Computed values

film of PtCoO2 (01-12) on PbBi2S4 (001) | r²SCAN+rVV10 | shortest interatomic distance across the interface: 2.22 Å | dipole potential step across the interface: 0.447 eV
film of PtSi (011) on InP (110) | r²SCAN+rVV10 | shortest interatomic distance across the interface: 2.23 Å | dipole potential step across the interface: 0.333 eV
film of VRh3 (100) on Sr2Ta2O7 (010) | r²SCAN+rVV10 | shortest interatomic distance across the interface: 1.93 Å | dipole potential step across the interface: 1.75 eV
film of Sr (10-10) on cubic CdS (111)A | r²SCAN+rVV10 | shortest interatomic distance across the interface: 2.73 Å | dipole potential step across the interface: -2.34 eV
Pnma SrSnO3(001) on Fd-3m Si(100) | r²SCAN+rVV10 | shortest interatomic distance across the interface: 1.68 Å
film of HoTe (100) on ScAlN2 (010) [wurtzite (10-10)] | r²SCAN+rVV10 | shortest interatomic distance across the interface: 2.23 Å | dipole potential step across the interface: 1.64 eV
film of Ag (110) on Nd2O2Te (103) | r²SCAN+rVV10 | shortest interatomic distance across the interface: 2.36 Å | dipole potential step across the interface: 1.24 eV
film of PtCoO2 (0001) on HfO2 (011) [Pbca] | r²SCAN+rVV10 | shortest interatomic distance across the interface: 1.97 Å | dipole potential step across the interface: 1.07 eV